Relaxed structures from a DFT study of interstitial C near the interface of Al2O3 on 4H-SiC(0001)

They can include metastable forms and reference structures, such as a clean host or a free molecule. Learned potentials proposed many of the starting structures, and made any amorphous part.

A periodic cell (Al50C76H4O81Si75, charge -4), relaxed in r2SCAN:
286
Lattice="11.0974 0 0 -0.4268 11.0892 0 0.2194 0.2714 24.2736" pbc="T T T"
C 8.191 0.807 0.133
C 10.358 3.133 0.236
C 7.344 3.761 0.218
C 4.313 4.487 0.159
C 6.483 6.697 0.158
C 0.437 8.223 0.199
C 5.597 9.667 0.221
C 0.037 0.17 0.281
C 5.201 1.562 0.332
C 3.458 7.591 0.327
C 8.679 8.947 0.265
C 2.622 10.559 0.305
C 2.249 2.396 0.353
C 1.317 5.292 0.374
C 9.471 6.018 0.413
Si 4.758 6.239 0.736
Si 6.503 0.295 0.801
Si 8.638 2.542 0.778
Si 5.633 3.313 0.831
Si 1.714 7.069 0.843
Si 6.894 8.441 0.768
Si 0.879 9.952 0.793
Si 0.488 1.895 0.873
Si 7.738 5.488 0.85
Si 3.932 9.28 0.925
Si 9.01 10.718 0.873
Si 3.512 1.137 0.99
Si 2.667 4.111 0.972
Si 10.725 4.788 1.039
Si 9.925 7.734 0.971
C 6.483 0.347 2.73
C 8.621 2.563 2.718
C 5.619 3.322 2.745
C 4.75 6.278 2.691
C 6.917 8.476 2.704
C 0.921 9.985 2.726
C 3.491 1.125 2.834
C 0.515 1.862 2.774
C 2.637 4.082 2.83
C 7.744 5.519 2.757
C 1.773 7.025 2.761
C 9.894 7.75 2.831
C 3.906 9.273 2.803
C 9.029 10.707 2.766
C 10.736 4.797 2.874
Si 5.195 8.002 3.347
Si 1.772 0.61 3.393
Si 9.889 1.348 3.378
Si 6.91 2.078 3.351
Si 3.928 2.85 3.428
Si 0.931 3.568 3.444
Si 9.013 4.285 3.406
Si 6.033 5.05 3.367
Si 3.063 5.815 3.398
Si 0.081 6.532 3.443
Si 8.172 7.248 3.386
Si 2.198 8.754 3.388
Si 10.317 9.488 3.392
Si 7.324 10.203 3.366
Si 4.359 10.972 3.413
C 1.774 0.605 5.282
C 9.885 1.351 5.275
C 6.898 2.086 5.259
C 3.915 2.837 5.31
C 0.93 3.566 5.32
C 9.025 4.3 5.298
C 6.036 5.051 5.269
C 3.058 5.798 5.295
C 0.077 6.525 5.32
C 8.174 7.257 5.279
C 5.19 7.998 5.258
C 2.198 8.742 5.288
C 10.317 9.486 5.281
C 7.321 10.209 5.263
C 4.343 10.965 5.293
Si 6.476 0.359 5.894
Si 3.483 1.101 5.91
Si 0.496 1.835 5.911
Si 8.597 2.576 5.905
Si 5.628 3.326 5.906
Si 2.635 4.072 5.935
Si 10.741 4.798 5.933
Si 7.745 5.537 5.909
Si 4.764 6.282 5.913
Si 1.78 7.02 5.942
Si 9.882 7.76 5.909
Si 6.893 8.489 5.899
Si 3.912 9.233 5.906
Si 0.923 9.972 5.912
Si 9.028 10.711 5.893
C 6.469 0.357 7.767
C 3.479 1.094 7.781
C 0.496 1.832 7.781
C 8.593 2.577 7.786
C 5.628 3.327 7.787
C 2.63 4.064 7.815
C 10.742 4.797 7.812
C 7.752 5.54 7.788
C 4.761 6.278 7.794
C 1.776 7.012 7.826
C 9.879 7.76 7.779
C 6.889 8.489 7.776
C 3.909 9.233 7.795
C 0.922 9.966 7.784
C 9.025 10.709 7.769
Si 11.164 0.103 8.41
Si 8.165 0.844 8.404
Si 5.191 1.594 8.398
Si 2.206 2.326 8.422
Si 10.308 3.059 8.412
Si 7.329 3.829 8.442
Si 4.342 4.553 8.444
Si 9.458 6.041 8.436
Si 6.47 6.766 8.436
Si 0.482 8.25 8.44
Si 8.593 8.982 8.417
Si 5.622 9.723 8.43
Si 2.62 10.461 8.44
Si 1.351 5.285 8.489
Si 3.488 7.512 8.455
C 8.151 0.836 10.28
C 5.189 1.597 10.255
C 2.209 2.313 10.294
C 10.298 3.043 10.275
C 7.339 3.838 10.35
C 4.345 4.54 10.327
C 9.467 6.05 10.301
C 6.469 6.761 10.302
C 3.486 7.519 10.338
C 0.472 8.254 10.309
C 8.584 8.984 10.286
C 5.628 9.728 10.314
C 2.611 10.46 10.331
C 10.728 11.183 10.276
C 1.352 5.274 10.407
Si 6.445 0.366 10.927
Si 3.492 1.093 10.914
Si 0.496 1.816 10.872
Si 8.592 2.548 10.862
Si 5.63 3.307 10.914
Si 9.868 7.771 10.947
Si 9.015 10.699 10.874
Si 2.647 4.014 10.994
Si 10.698 4.774 10.952
Si 7.779 5.596 11.006
Si 4.77 6.276 10.951
Si 1.76 7.046 10.968
Si 6.886 8.474 10.977
Si 3.927 9.249 10.951
Si 0.894 9.964 10.986
H 0.523 1.77 12.342
H 4.773 6.256 12.43
O 8.489 2.417 12.509
O 10.474 4.623 12.511
O 1.744 7.231 12.548
O 9.062 10.727 12.507
O 6.305 0.501 12.567
O 3.654 1.12 12.568
O 5.635 3.154 12.568
O 2.82 3.781 12.582
O 7.901 5.77 12.617
O 9.728 7.903 12.592
O 6.919 8.337 12.571
O 3.999 9.43 12.554
O 0.775 9.913 12.617
Al 4.021 2.818 13.497
Al 4.343 10.944 13.483
Al 6.903 2.204 13.638
Al 8.042 7.376 13.569
Al 9.353 3.923 13.666
Al 10.088 9.389 13.691
Al 9.563 0.953 13.773
Al 1.985 8.321 13.876
O 10.347 2.491 14.139
O 5.074 1.677 14.534
O 7.69 3.644 14.485
O 10.346 11.007 14.525
O 7.966 0.94 14.566
O 8.631 8.81 14.626
O 2.734 9.968 14.591
O 4.086 4.074 14.788
O 2.86 7.016 14.81
O 0.448 8.807 14.754
Al 1.024 10.806 14.809
O 1.961 1.433 14.878
O 9.685 5.03 15.023
Al 0.696 2.596 15.124
O 1.177 4.319 15.096
Al 2.725 5.195 15.123
O 5.197 10.424 15.099
O 7.611 6.686 15.236
Al 7.922 4.967 15.716
Al 6.748 11.06 15.751
Al 3.877 9.536 16.002
Al -0.022 5.324 16.052
Al 4.798 1.184 16.228
Al 8.09 8.259 16.27
Al 4.631 4.185 16.524
O 0.647 6.816 16.45
Al 3.186 7.16 16.604
O 4.758 8.092 16.62
Al 0.295 8.498 16.614
O 0.615 10.49 16.622
O 10.954 2.217 16.696
O 6.426 4.143 16.738
O 6.466 1.226 16.862
O 2.365 8.726 16.889
O 7.392 9.927 16.889
C 3.28 5.364 17.043
O 3.527 10.952 17.062
O 4.193 2.538 17.185
O 9.64 8.458 17.172
O 8.919 4.957 17.312
Al 0.289 0.752 17.544
Al 6.938 2.737 17.721
O 0.318 4.553 17.684
O 7.231 7.336 17.737
Al 10.071 3.428 17.844
Al 1.944 10.265 17.877
O 8.606 2.438 18.099
Al 1.949 4.972 18.318
Al 5.465 7.661 18.257
O 1.891 0.915 18.359
Al 8.571 6.335 18.376
Al 3.293 1.97 18.593
O 0.611 8.851 18.591
O 9.734 11.088 18.561
Al 7.106 10.232 18.655
O 5.554 9.462 18.866
Al 9.909 8.947 19.003
O 3.781 7.627 19.088
O 2.394 3.371 19.229
Al 9.239 1.294 19.448
O 10.63 2.541 19.371
O 6.246 3.287 19.352
O 9.748 7.14 19.401
Al 2.049 8.022 19.427
O 2.63 9.841 19.463
O 7.385 0.734 19.561
O 4.601 1.065 19.557
O 1.602 6.211 19.565
O 5.598 6.249 19.561
O 8.165 9.249 19.598
Al 4.265 10.349 19.635
O 8.23 5.294 19.805
Al 6.564 4.912 19.994
Al 1.028 2.818 20.209
Al 6.015 1.902 20.45
Al 4.24 6.879 20.663
Al 9.426 6.236 20.925
O 10.176 9.453 20.929
O 1.601 1.356 21.101
O 9.664 0.844 21.174
O 0.753 4.208 21.227
O 2.506 7.77 21.24
Al 1.583 5.982 21.378
Al 8.43 9.122 21.375
O 4.348 10.087 21.378
O 3.487 5.419 21.49
O 4.549 2.554 21.62
Al -0.16 11.116 21.573
O 10.992 6.871 21.727
O 8.194 7.326 21.692
O 7.316 2.234 21.805
O 6.487 4.971 21.831
O 5.506 7.725 21.755
O 1.096 9.843 22.042
O 7.128 10.223 22.006
Al 3.089 1.518 22.11
O 9.309 4.665 22.071
Al 2.777 9.406 22.07
Al 8.326 0.78 22.378
Al 7.746 3.866 22.531
Al 4.056 4.118 22.545
Al 6.738 6.704 22.455
Al -0.08 8.536 22.471
Al 5.523 9.42 22.542
Al 10.935 4.249 22.732
O 9.331 9.167 23.119
O 2.956 11.152 23.11
O 11.128 0.689 23.173
O 2.683 2.898 23.162
O 1.273 5.353 23.223
O 3.752 8.558 23.302
H 5.387 1.821 23.514
H 9.755 6.334 23.6

A periodic cell (Al50C76H4O81Si75, charge -2), relaxed in r2SCAN:
286
Lattice="11.0974 0 0 -0.4268 11.0892 0 0.2194 0.2714 24.2736" pbc="T T T"
C 8.172 0.77 0.13
C 10.321 3.057 0.243
C 7.314 3.716 0.235
C 4.279 4.419 0.178
C 6.476 6.631 0.228
C 0.426 8.19 0.203
C 5.57 9.608 0.189
C 0.045 0.067 0.3
C 5.17 1.5 0.323
C 3.416 7.507 0.323
C 8.66 8.889 0.266
C 2.579 10.462 0.293
C 2.212 2.319 0.369
C 1.286 5.219 0.391
C 9.453 5.959 0.432
Si 6.477 0.243 0.801
Si 8.603 2.495 0.801
Si 5.604 3.254 0.845
Si 4.731 6.175 0.766
Si 6.878 8.379 0.788
Si 0.457 1.82 0.88
Si 7.724 5.429 0.899
Si 1.689 7.005 0.876
Si 3.912 9.199 0.918
Si 0.866 9.877 0.879
Si 8.99 10.659 0.86
Si 3.485 1.058 0.983
Si 2.636 4.039 0.995
Si 9.906 7.682 0.981
Si 10.698 4.723 1.057
C 6.465 0.292 2.728
C 8.599 2.512 2.735
C 4.73 6.22 2.712
C 6.899 8.432 2.715
C 3.47 1.057 2.83
C 0.492 1.797 2.779
C 5.599 3.264 2.755
C 2.615 4.019 2.846
C 7.729 5.464 2.79
C 1.741 6.963 2.785
C 9.877 7.7 2.841
C 3.886 9.206 2.792
C 0.91 9.92 2.777
C 9.019 10.659 2.76
C 10.714 4.735 2.889
Si 1.755 0.554 3.416
Si 9.869 1.297 3.394
Si 6.89 2.025 3.365
Si 3.91 2.788 3.435
Si 8.993 4.231 3.433
Si 6.014 4.995 3.387
Si 3.042 5.757 3.414
Si 8.156 7.2 3.402
Si 5.18 7.946 3.359
Si 2.183 8.689 3.413
Si 10.296 9.435 3.415
Si 7.311 10.158 3.375
Si 4.341 10.911 3.416
Si 0.909 3.508 3.459
Si 0.055 6.475 3.463
C 1.762 0.566 5.305
C 9.874 1.31 5.294
C 6.884 2.041 5.274
C 3.903 2.789 5.318
C 0.914 3.519 5.335
C 9.008 4.255 5.318
C 6.021 5.007 5.286
C 3.044 5.751 5.308
C 0.057 6.48 5.337
C 8.158 7.219 5.294
C 5.177 7.958 5.269
C 2.188 8.697 5.305
C 10.3 9.446 5.302
C 7.311 10.171 5.275
C 4.327 10.92 5.301
Si 6.462 0.318 5.909
Si 3.471 1.062 5.927
Si 0.484 1.795 5.939
Si 8.584 2.533 5.925
Si 5.616 3.284 5.919
Si 2.622 4.024 5.941
Si 10.722 4.753 5.948
Si 7.731 5.498 5.923
Si 4.752 6.242 5.922
Si 1.765 6.976 5.946
Si 9.866 7.72 5.925
Si 6.88 8.452 5.912
Si 3.9 9.192 5.92
Si 0.911 9.93 5.93
Si 9.015 10.673 5.915
C 6.456 0.326 7.787
C 3.471 1.075 7.806
C 0.491 1.804 7.82
C 8.584 2.545 7.809
C 5.621 3.299 7.803
C 2.624 4.031 7.823
C 10.727 4.762 7.827
C 7.744 5.513 7.801
C 4.754 6.251 7.806
C 1.765 6.978 7.826
C 9.869 7.732 7.795
C 6.879 8.462 7.793
C 3.897 9.204 7.809
C 0.916 9.935 7.808
C 9.016 10.683 7.795
Si 8.151 0.816 8.43
Si 5.186 1.57 8.42
Si 10.295 3.03 8.441
Si 4.334 4.527 8.444
Si 9.448 6.016 8.446
Si 6.464 6.739 8.448
Si 0.476 8.211 8.445
Si 8.584 8.958 8.434
Si 5.609 9.693 8.445
Si 10.731 11.161 8.435
Si 2.202 2.309 8.458
Si 7.326 3.805 8.454
Si 1.34 5.254 8.469
Si 3.473 7.481 8.453
Si 2.618 10.445 8.452
C 8.134 0.818 10.311
C 5.19 1.595 10.282
C 10.286 3.026 10.318
C 4.338 4.53 10.335
C 9.466 6.041 10.312
C 6.469 6.743 10.323
C 3.464 7.488 10.34
C 0.477 8.214 10.321
C 8.578 8.972 10.306
C 5.605 9.699 10.332
C 2.62 10.47 10.349
C 10.734 11.157 10.312
C 2.21 2.329 10.369
C 7.343 3.832 10.362
C 1.339 5.251 10.371
Si 0.486 1.798 10.909
Si 8.572 2.532 10.898
Si 5.641 3.311 10.91
Si 10.698 4.77 10.947
Si 4.769 6.266 10.947
Si 3.902 9.213 10.941
Si 9.002 10.688 10.901
Si 6.423 0.337 10.96
Si 3.505 1.114 10.964
Si 2.638 4.058 10.981
Si 7.789 5.587 11.027
Si 1.747 6.987 10.958
Si 9.862 7.765 10.968
Si 6.876 8.463 10.987
Si 0.915 9.924 10.953
H 0.508 1.745 12.382
H 4.75 6.248 12.434
O 8.468 2.422 12.547
O 10.581 4.714 12.528
O 9.054 10.761 12.531
O 6.209 0.406 12.581
O 3.674 1.225 12.633
O 5.655 3.264 12.569
O 7.971 5.784 12.64
O 1.762 6.998 12.588
O 9.731 7.944 12.616
O 6.898 8.336 12.582
O 3.855 9.322 12.569
O 0.887 9.742 12.582
O 2.812 4.083 12.66
Al 4.257 10.88 13.43
Al 4.102 3.006 13.577
Al 8.074 7.448 13.565
Al 9.565 1.094 13.738
Al 9.44 4.133 13.721
Al 1.927 8.489 13.704
Al 10.089 9.478 13.715
Al 6.937 2.403 13.761
O 10.374 2.641 14.135
Al 2.601 5.406 14.099
O 10.44 11.152 14.408
O 7.804 3.81 14.532
O 2.705 10.167 14.515
O 7.986 1.065 14.608
O 5.238 2.092 14.634
O 8.622 8.932 14.622
O 2.784 7.117 14.7
O 4.001 4.42 14.775
O 0.42 8.862 14.767
O 2.017 1.651 14.891
Al 1.061 11.029 14.87
O 1.289 4.531 15.032
Al 0.727 2.792 15.113
O 9.815 5.224 15.098
O 5.118 10.693 15.081
O 7.648 6.789 15.227
Al 7.97 5.113 15.764
Al 6.712 11.201 15.774
Al 3.83 9.699 15.96
Al 0.168 5.5 16.069
Al 4.802 1.391 16.198
Al 8.073 8.36 16.24
O 4.742 8.26 16.393
Al 4.595 4.475 16.497
Al 2.877 7.255 16.501
O 0.899 6.967 16.587
Al 0.333 8.649 16.613
O 0.556 10.694 16.625
O 10.958 2.389 16.667
O 6.413 4.325 16.725
O 2.314 8.968 16.746
O 6.447 1.369 16.903
O 7.341 10.013 16.892
O 3.472 11.175 16.984
O 4.141 2.778 17.125
O 9.643 8.493 17.149
O 8.926 5.068 17.35
C 3.466 5.691 17.475
Al 0.258 0.951 17.61
Al 6.903 2.905 17.711
O 0.376 4.696 17.709
O 7.189 7.404 17.698
Al 10.067 3.574 17.813
Al 1.956 10.441 17.808
Al 5.376 7.699 18.013
O 8.574 2.586 18.127
O 3.654 7.082 18.242
O 1.882 1.081 18.382
Al 8.561 6.467 18.386
Al 3.323 2.111 18.542
Al 1.939 5.138 18.5
O 0.574 9.009 18.593
O 9.708 11.173 18.582
Al 7.039 10.221 18.671
O 5.473 9.407 18.862
Al 9.884 9.064 18.958
O 10.667 2.547 19.259
O 2.405 3.475 19.286
O 2.701 9.917 19.3
Al 9.162 1.387 19.409
O 6.215 3.386 19.372
O 9.757 7.244 19.43
O 4.601 1.14 19.488
O 7.357 0.748 19.559
O 5.548 6.383 19.637
O 8.161 9.291 19.61
Al 1.834 8.31 19.75
Al 4.286 10.419 19.661
O 8.203 5.404 19.795
O 1.578 6.387 19.783
Al 6.539 5.022 19.997
Al 1.039 2.774 20.148
Al 5.955 1.965 20.437
O 3.335 8.083 20.713
Al 9.431 6.258 20.923
Al 4.444 6.836 20.939
O 10.172 9.637 20.974
O 1.534 1.296 21.069
O 9.626 1.091 21.21
O 0.69 4.114 21.235
Al 8.476 9.134 21.392
O 4.484 10.303 21.438
Al 1.497 5.779 21.464
O 1.333 9.114 21.497
Al 10.751 11.277 21.485
O 4.465 2.517 21.621
O 3.431 5.445 21.612
O 8.25 7.348 21.715
O 7.226 2.279 21.811
O 6.476 5.055 21.842
O 10.98 6.807 21.788
O 5.675 7.833 21.902
Al 2.985 9.299 22.042
O 7.241 10.309 21.989
Al 3.023 1.415 22.111
O 9.258 4.641 22.057
Al 8.269 0.882 22.381
Al 7.683 3.894 22.544
Al -0.028 8.51 22.489
Al 5.709 9.549 22.49
Al 3.975 4.046 22.594
Al 6.849 6.734 22.56
Al 10.846 4.164 22.748
O 9.338 9.114 23.129
O 2.753 10.952 23.056
O 0.347 0.331 23.152
O 2.63 2.795 23.172
O 1.227 5.233 23.245
O 3.499 8.1 23.201
H 5.364 1.769 23.502
H 9.731 6.276 23.619

A periodic cell (Al50C76H4O81Si75, charge +2), relaxed in r2SCAN:
286
Lattice="11.0974 0 0 -0.4268 11.0892 0 0.2194 0.2714 24.2736" pbc="T T T"
C 8.166 0.789 0.129
C 10.311 3.066 0.22
C 7.301 3.738 0.219
C 4.265 4.429 0.18
C 6.471 6.648 0.233
C 0.432 8.194 0.226
C 5.576 9.621 0.184
C 0.048 0.084 0.3
C 5.16 1.505 0.317
C 3.416 7.496 0.265
C 8.675 8.906 0.254
C 2.574 10.463 0.299
C 2.196 2.325 0.387
C 1.278 5.219 0.376
C 9.445 5.968 0.429
Si 6.472 0.257 0.81
Si 8.593 2.512 0.798
Si 5.593 3.259 0.843
Si 4.726 6.178 0.768
Si 6.882 8.391 0.79
Si 0.443 1.831 0.895
Si 7.717 5.44 0.908
Si 1.695 6.997 0.873
Si 3.912 9.192 0.899
Si 0.86 9.888 0.898
Si 8.99 10.674 0.858
Si 3.478 1.062 0.989
Si 2.623 4.043 1.011
Si 9.901 7.686 0.995
Si 10.69 4.727 1.052
C 6.455 0.286 2.728
C 8.587 2.51 2.729
C 4.72 6.215 2.708
C 6.895 8.43 2.713
C 3.458 1.047 2.832
C 0.477 1.793 2.787
C 5.587 3.258 2.751
C 7.719 5.461 2.793
C 1.738 6.954 2.779
C 9.868 7.695 2.847
C 3.876 9.19 2.775
C 0.9 9.914 2.786
C 9.011 10.655 2.757
C 2.603 4.014 2.854
C 10.705 4.729 2.884
Si 1.742 0.547 3.424
Si 9.856 1.291 3.396
Si 6.878 2.018 3.364
Si 3.898 2.777 3.436
Si 8.983 4.224 3.432
Si 6.003 4.985 3.385
Si 3.033 5.748 3.42
Si 8.147 7.195 3.407
Si 5.173 7.937 3.357
Si 2.173 8.678 3.415
Si 10.286 9.429 3.423
Si 7.304 10.152 3.377
Si 4.33 10.898 3.412
Si 0.895 3.5 3.465
Si 0.047 6.465 3.463
C 1.746 0.542 5.316
C 9.859 1.287 5.299
C 6.869 2.019 5.277
C 3.885 2.765 5.32
C 0.897 3.497 5.343
C 8.995 4.234 5.32
C 6.005 4.986 5.286
C 3.03 5.731 5.316
C 0.045 6.46 5.342
C 8.146 7.204 5.301
C 5.164 7.939 5.273
C 2.177 8.675 5.314
C 10.288 9.426 5.314
C 7.299 10.152 5.283
C 4.312 10.894 5.304
Si 6.446 0.293 5.91
Si 3.455 1.036 5.928
Si 0.467 1.77 5.942
Si 8.57 2.509 5.919
Si 5.596 3.259 5.909
Si 2.605 4.001 5.939
Si 10.707 4.729 5.946
Si 7.716 5.479 5.912
Si 4.738 6.22 5.92
Si 9.856 7.699 5.93
Si 6.865 8.432 5.916
Si 3.887 9.169 5.926
Si 0.898 9.905 5.938
Si 9.002 10.651 5.921
Si 1.751 6.953 5.951
C 6.435 0.288 7.804
C 3.453 1.035 7.82
C 0.472 1.765 7.835
C 8.566 2.508 7.812
C 5.594 3.261 7.798
C 2.603 3.996 7.831
C 10.708 4.726 7.835
C 7.726 5.486 7.794
C 4.737 6.219 7.816
C 1.748 6.942 7.847
C 9.858 7.698 7.816
C 6.859 8.43 7.814
C 3.88 9.17 7.833
C 0.901 9.895 7.833
C 9 10.647 7.815
Si 8.13 0.778 8.426
Si 5.165 1.532 8.419
Si 10.276 2.993 8.44
Si 7.299 3.773 8.411
Si 4.313 4.491 8.43
Si 9.43 5.976 8.437
Si 6.448 6.701 8.443
Si 8.566 8.917 8.438
Si 10.717 11.121 8.445
Si 2.184 2.27 8.453
Si 1.318 5.214 8.466
Si 3.457 7.444 8.457
Si 0.465 8.171 8.464
Si 5.588 9.658 8.464
Si 2.6 10.407 8.464
C 8.109 0.767 10.331
C 5.164 1.546 10.301
C 10.259 2.976 10.336
C 7.303 3.794 10.304
C 4.312 4.485 10.334
C 9.443 5.984 10.318
C 6.453 6.69 10.339
C 8.559 8.915 10.326
C 10.718 11.101 10.345
C 2.189 2.279 10.374
C 1.313 5.194 10.391
C 3.448 7.438 10.366
C 0.471 8.154 10.383
C 5.579 9.652 10.395
C 2.599 10.42 10.392
Si 8.52 2.501 10.835
Si 0.469 1.751 10.919
Si 5.618 3.269 10.871
Si 4.754 6.209 10.946
Si 8.981 10.634 10.884
Si 6.397 0.302 10.978
Si 3.477 1.072 10.977
Si 2.617 4 10.959
Si 10.674 4.715 10.962
Si 7.764 5.51 10.979
Si 1.747 6.906 10.968
Si 9.84 7.697 10.959
Si 6.86 8.4 11.002
Si 3.87 9.159 10.96
Si 0.898 9.874 10.99
H 0.538 1.685 12.39
H 4.726 6.177 12.442
O 8.28 2.529 12.483
O 9.024 10.661 12.533
O 6.178 0.41 12.63
O 5.648 3.239 12.556
O 10.512 4.668 12.558
O 1.868 6.86 12.647
O 9.707 7.833 12.639
O 6.881 8.207 12.604
O 3.744 9.247 12.639
O 3.63 1.181 12.668
O 2.799 4.05 12.664
O 7.987 5.577 12.651
O 0.895 9.651 12.667
Al 9.059 4.078 13.418
Al 4.156 3.086 13.515
Al 4.234 10.871 13.476
Al 8.076 7.357 13.557
Al 2.166 8.462 13.604
Al 9.531 0.926 13.743
Al 6.866 2.28 13.7
Al 10.031 9.364 13.663
O 10.176 2.533 13.907
Al 2.545 5.484 13.945
O 10.419 11.042 14.412
O 7.945 0.982 14.56
O 5.111 2.013 14.646
O 7.658 3.726 14.592
O 8.595 8.886 14.619
O 2.695 10.141 14.613
O 1.94 1.634 14.685
O 3.967 4.459 14.771
O 2.891 7.137 14.756
O 0.418 8.777 14.874
Al 0.911 10.527 14.867
Al 11.045 3.416 15.024
O 1.243 4.693 14.999
O 9.894 4.831 15.142
O 5.141 10.524 15.143
O 7.782 6.688 15.229
C 2.19 2.289 15.588
Al 7.913 5.016 15.814
Al 6.728 11.146 15.776
Al 3.826 9.674 16.093
Al 0.118 5.594 16.166
Al 8.127 8.346 16.24
Al 4.875 1.417 16.285
Al 4.524 4.461 16.462
Al 2.873 7.226 16.521
O 10.813 2.499 16.559
O 0.572 10.796 16.626
O 1.016 6.946 16.729
O 6.342 4.418 16.81
O 4.533 8.064 16.833
Al 0.352 8.615 16.758
O 6.521 1.393 16.89
O 2.307 8.964 16.869
O 7.372 9.989 16.903
O 3.468 11.221 16.986
O 4.262 2.834 17.224
O 9.673 8.391 17.182
O 9.049 5.215 17.314
O 3.311 5.585 17.288
Al 0.196 1.1 17.605
O 0.432 4.716 17.727
O 7.251 7.442 17.679
Al 6.842 2.939 17.805
Al 10.051 3.671 17.846
Al 1.921 10.557 17.844
O 8.541 2.775 18.218
Al 5.614 7.816 18.242
O 1.882 1.225 18.317
Al 8.671 6.598 18.38
Al 1.974 5.207 18.486
O 9.628 11.246 18.505
Al 3.362 2.171 18.611
O 0.557 9.11 18.609
Al 7.117 10.337 18.689
O 5.525 9.527 18.884
O 10.749 2.531 19.134
Al 9.887 9.157 19.056
O 2.467 3.601 19.247
Al 9.145 1.475 19.421
O 6.133 3.5 19.412
O 2.654 10.094 19.351
O 7.395 0.844 19.518
O 4.638 1.199 19.491
O 5.345 6.506 19.54
O 9.843 7.306 19.479
O 8.15 9.293 19.615
O 8.133 5.567 19.735
O 1.721 6.494 19.708
Al 4.29 10.472 19.721
Al 1.781 8.476 19.841
Al 6.476 5.171 19.968
Al 1.072 2.849 20.107
Al 5.879 2.097 20.526
O 3.414 8.228 20.57
Al 9.43 6.308 20.948
O 10.181 9.781 20.894
O 1.536 1.371 21.026
Al 4.399 6.955 21.107
O 9.627 1.234 21.202
O 0.663 4.193 21.153
Al 8.52 9.203 21.424
Al 11.154 0.303 21.501
Al 1.496 5.832 21.451
O 1.349 9.095 21.526
O 4.512 10.375 21.474
O 4.397 2.577 21.618
O 3.41 5.505 21.607
O 8.279 7.416 21.731
O 7.195 2.355 21.806
O 6.458 5.176 21.792
O 11.024 6.85 21.761
O 5.733 7.921 21.868
O 9.249 4.696 22.001
O 7.283 10.395 21.963
Al 3.012 9.362 22.069
Al 2.969 1.449 22.155
Al 8.268 0.974 22.398
Al 7.655 3.978 22.534
Al 5.769 9.637 22.5
Al 3.909 4.091 22.633
Al 6.878 6.811 22.587
Al 0.019 8.499 22.583
Al 10.841 4.188 22.729
O 2.728 10.965 23.046
O 0.39 0.391 23.148
O 3.491 8.014 23.097
O 9.396 9.168 23.105
O 2.577 2.832 23.182
O 1.228 5.239 23.215
H 5.354 1.766 23.497
H 9.714 6.284 23.615
